First-principles data

When AlW2NbN4 (P3m1) is calculated with PBEsol, the formation energy per atom is -0.62 eV atom⁻¹.
When In3PSb2 (P3m1) is calculated with HSE06, the formation energy per atom is -0.21 eV atom⁻¹.